reactant-complex minimum on the gas-phase potential energy surface for CH3CH2OH + cyclo[OSiH2OSiH2] → CH3CH2OSiH2OSiH2OH, singlet; second reactant: a molecular model of a siloxane ring of two Si; surface modeled: silica; PBE0-D3(BJ)//ωB97X-D3(BJ) (remark: not checked against measurements); ΔH_298 with respect to the isolated reactants: -31.6 kJ/mol
the gas-phase dissociative electron attachment e⁻ + AlMe2(Me-amd) → AlMe(Me-amd)⁻ + CH3, Me-amd: N,N'-dimethylacetamidinato; ωB97M-V//ωB97X-D3(BJ) (remark: not checked against measurements); thermochemical reaction threshold ΔE(0 K): 3.34 eV
NH2- and NH-covered beta-phase Si3N4(0001) (6.0 and 6.0 per nm², respectively), Cl atom (in Cl5Si2; bonded to Si; one of 5 alike) of the adsorbed product of the step N-H* + Si2Cl6 → N-Si(SiCl3)Cl2* + HCl (SiCl3 = trichlorosilyl), θ = 0.67 nm⁻²; r²SCAN ΔSCF on r²SCAN+rVV10 geometries (remark: its lab check passed, but had no case like this; the product may have lower forms); chlorine 2p3/2 ionisation energy referred to the adsorbate-free surface's vacuum level after calibration against a single measured line: 204.73 eV
C substituting for Si at the Σ5 (310)[001] symmetric tilt grain boundary in fluorite CoSi2, one solute atom per 0.89 nm²; RPBE (remark: not checked against measurements; the host has moments that may be an artifact; the fracture surfaces are metastable); ΔW_sep per solute atom (Rice-Wang), solute at the most stable site of either fracture surface, negative for embrittlement: -0.30 eV
As on Ga's site near the interface of Al2O3 on As-terminated In0.5Ga0.5As(001), 8.4 Å into the In0.5Ga0.5As from interface 2, the lower As-terminated (001) face of In0.5Ga0.5As against Al2O3, at a site bonded to 4 As, Fermi level at the VBM of In0.5Ga0.5As, against grey As and α-Ga; HSE06 (remark: one site in one model; a hybrid's energy for a metal is a doubtful reference; not checked against measurements); defect formation energy in charge state +2: 1.61 eV; defect formation energy in charge state +1: 1.80 eV; defect formation energy in charge state 0: 2.25 eV
Ce-doped polar orthorhombic Hf0.5Zr0.5O2 (Pca2₁) with Ce on 6.25% of cation sites, (111) film, -1% epitaxial strain, one Hf15Zr15Ce2O64 SQS supercell; r2SCAN (remark: not checked against measurements); lattice parameter a: 5.256 Å; unit-cell parameter b: 5.066 Å; c lattice parameter: 5.095 Å
H-terminated Si(100)-(2×1), one H per dimer atom, etch step (*Si)2(*SiH)SiH + HBr(g) → (*Si)2(*SiH)SiBr + H2(g) (HBr replacing H), 1.18 nm² supercell; r²SCAN+rVV10; ΔZPE of activation from the adsorbed state: -0.02 eV; zero-point vibrational energy correction to the TS energy, with separated reactants as the zero of energy: 0.01 eV; ΔZPE of adsorption before reaction: 0.02 eV; zero-point correction to ΔEr, non-interacting reactants to non-interacting products: -0.07 eV
W in Im-3m, step along [1-11] on the (110) surface, unreconstructed, one layer high, from the vicinal (5 4 -1) surface with terraces 11.6 Å wide; LDA on rescaled PBEsol geometries (remark: such dipoles came out smaller than the few measured ones); electric dipole moment of one repeat length of step (positive for work function change ΔΦ < 0): 0.156 D